{"formula": "amorphous In-Ga-Zn-O (In:Ga:Zn = 2:1:2)", "case": "Ga atom (bonded to 5 O; 2.33 Å from the defect) at interstitial H (charge -1; as a hydroxyl; nearest metals Ga at 2.3 Å, In at 2.4 Å, In at 2.6 Å, Zn at 2.7 Å and In at 2.9 Å)", "xc": "HSE06 on r2SCAN geometries", "remark": "such values missed their lab check; a learned potential made the glass; metals trap two of the electrons, and in HSE06 such forms are almost never as stable as charge +1", "quadrupole coupling C_Q of ⁷¹Ga [MHz]": -40.2}
{"formula": "[RuF4(OH)2]²⁻(aq)", "case": "octahedral structure, 2S + 1 = 3", "xc": "B3LYP-D4/C-PCM with no outer waters", "highest harmonic wavenumber [cm-1]": 3745}
{"formula": "gas-phase reaction AlF3 + H2O → AlF2(OH) + HF", "xc": "transition-state theory on ωB97M(2)//PBE0-D3(BJ)", "remark": "not checked against measurements; the saddle lies below the separated products; the barrier from the reactants' complex may be much higher", "log10 of the rate per molecule in s⁻¹ under 100 Pa of the co-reactant (200 °C)": 1.9, "log10 of the rate per molecule in s⁻¹ under 100 Pa of the co-reactant (300 °C)": 2.3, "log10 of the rate per molecule in s⁻¹ under 100 Pa of the co-reactant (400 °C)": 2.5}
{"formula": "reduced-density amorphous InGaZnO4 (ρ = 5.24 g cm⁻³)", "case": "Ga atom (bonded to 4 O; 3.24 Å from the defect) at an O vacancy holding two H (charge +2; as one H on metal and a hydroxyl; the missing O was bonded to 2 In and 1 Ga; nearest metals Ga at 1.8 Å, In at 2.3 Å, In at 2.4 Å, Ga at 3.2 Å and In at 3.4 Å)", "xc": "r²SCAN", "remark": "such values missed their lab check; a learned potential made the glass", "quadrupole coupling C_Q of ⁷¹Ga [MHz]": -22.7, "field-gradient asymmetry η": 0.65}
{"formula": "free-standing (011) slab of monoclinic (P21/c) HfO2 with 8 cation layers", "case": "bare slab, in-plane cell relaxed, areas from the unrelaxed cell", "xc": "r2SCAN+rVV10", "remark": "not checked against measurements", "mean bond length of O bound to 2 cations (at the surface) [Å]": 1.97, "mean Bader charge of O bound to 2 cations (at the surface) [e]": -1.21, "mean bond length of O bound to 3 cations (at the surface) [Å]": 2.11, "mean Bader charge of O bound to 3 cations (at the surface) [e]": -1.32}
{"formula": "bulk crystalline LaF3", "sg": "P-3c1", "case": "etch reaction LaF3(s) + 3 CH3COOH(g) → La(CH3COO)3(g) + 3 HF(g)", "xc": "rev-vdW-DF2//r2SCAN+rVV10", "remark": "only r2SCAN+rVV10 has a lab check's verdict", "overall reaction energy per atom removed [eV]": 3.80}
{"formula": "cleavage of acac* into CH3C(O)CC(CH3)O* and H* on Al/Rh-terminated RhAl(110)", "case": "acac: acetylacetonate", "xc": "r2SCAN+rVV10//rev-vdW-DF2", "remark": "the same calculation in rev-vdW-DF2 missed its lab check", "activation barrier from the adsorbed reactant [eV]": 0.50}
{"formula": "gaseous RuOI⁻", "case": "quintet, anion of: iodooxoruthenium", "xc": "ωB97M-V//ωB97X-D3(BJ)", "remark": "the singlet is spin-contaminated, so the true gap may differ much", "electronic energy of the singlet relative to the quintet [eV]": 0.44}
{"formula": "bare Pt(111)", "case": "surface Pt atom (bonded to H and 9 Pt; level with the adsorbate-free surface's top heavy atom; one of 3 alike) beside the adsorbed product of the step Ru(dmbd)(CO)3 → C9H9O3Ru* + H* (Ru(dmbd)(CO)3 dissociates at a C-H bond of one of the diene's methyls; dmbd = 2,3-dimethylbutadiene), coverage 0.94 per nm²", "xc": "r2SCAN+rVV10", "remark": "the program warned about the relaxation's electronic state; the product may have lower forms", "bond length Pt-H [Å]": 1.83, "shortest bond length Pt-Pt [Å]": 2.72, "longest bond length Pt-Pt [Å]": 2.85}
{"formula": "β-Si3N4(0001) with 6.0 OH and 6.0 NH per nm²", "case": "etch step (*N)2(*NH)Si(OH) + H2O(g) → (*N)2Si(OH)2···*NH2 (H2O adding across the Si-N back bond (to *NH)), 1.50 nm² cell", "xc": "transition-state theory on RPBE//r2SCAN+rVV10", "remark": "r2SCAN+rVV10 missed its lab check on barriers; the surface is metastable, as it has a lower form", "log10 of the rate of crossing the barrier in s⁻¹ (from the gas at 1 Torr, per free site, 25 °C)": -33.3, "log10 of the rate of crossing the barrier in s⁻¹ (from the gas at 1 Torr, per free site, 250 °C)": -18.2, "log10 of the rate of crossing the barrier in s⁻¹ (from the gas at 1 Torr, per free site, 600 °C)": -10.0, "log10 of the rate constant of crossing the barrier in s⁻¹ (from the adsorbed state, 25 °C)": -25.5}
{"formula": "α-cristobalite SiO2(101) surface with a single-silanol density of 4.9 nm⁻²", "case": "reaction O-Zr(C5H5)(NMe2)2* + O3 → O-Zr(NMe2)2(C5H5O3)* (oxidant's insertion; following O-H* + ZrCp(NMe2)3 → O-Zr(C5H5)(NMe2)2* + HNMe2; the grafted Zr is bonded to one O of the surface), periodic surface cell, 1.63 nm²", "xc": "r2SCAN+rVV10", "length of the new C-O bond in the product (shorter of two) [Å]": 1.46, "length of the new C-O bond in the product (longer of two) [Å]": 1.47}
{"formula": "scission of CH2CHCH2* into CH2CHCH* and H* on the (011) face of PtSi terminated by Si (axes b < a < c)", "xc": "rev-vdW-DF2", "C-H distance in the transition state (breaking bond) [Å]": 1.41, "magnitude of the transition state's imaginary frequency (rigid slab) [cm-1]": 704, "net Bader charge on the adsorbate in the transition state [e]": -0.98, "zero-point correction to the forward barrier [eV]": -0.17}
{"formula": "MgCl2(10-14)", "case": "reaction Mg(OiPr)* + Cl* + iPrOH(g) → Mg(OiPr)2* + HCl(g) at a top Mg atom (originally bonded to 5 Cl), 1.56 nm^2 surface supercell", "xc": "RPBE//r2SCAN+rVV10", "remark": "not checked against measurements", "reaction energy of the ligand's uptake [eV]": 0.81}
{"formula": "bare W(110)", "case": "reaction toluidine → C7H8N* + H* (by C-H scission; toluidine = p-toluidine), 1.13 nm² cell", "xc": "optB88-vdW//r2SCAN+rVV10", "remark": "r2SCAN+rVV10 missed its lab check on barriers", "activation barrier (from the adsorbed state) [eV]": 0.71, "transition-state energy (relative to the separated reactants) [eV]": -2.29}
{"formula": "heavily lead-doped SiGe (F-43m, 1.5×10²¹ dopant atoms/cm³ on 6.25% of the germanium sites)", "case": "long-range-ordered alloy, regularly spaced neutral dopants, constrained to the pristine r2SCAN cell, no SO coupling", "xc": "TASK on r2SCAN geometries", "remark": "not checked against measurements", "band velocity relative to the undoped band's (corrected for the array's band folding, conduction band, at the level that one electron per dopant would reach)": 1.01, "spectral weight kept by the unfolded band (conduction band, at the level that one electron per dopant would reach) [%]": 94, "share of the band on Pb (conduction band, at the level that one electron per dopant would reach) [%]": 4.5, "share of the band on the replaced atom before doping (conduction band, at the level that one electron per dopant would reach) [%]": 3.2}
{"formula": "silicon (100) surface in the 2×1 reconstruction with one chlorine atom bonded to each dimer atom", "case": "reacted F2 (split into 2 × F (on Si)), at a coverage of 0.85/nm²", "xc": "r2SCAN on r2SCAN+rVV10 geometries", "remark": "other products may be lower", "shift of the vacuum level by the adsorbate (relative to the adsorbate-free surface) [eV]": 0.02}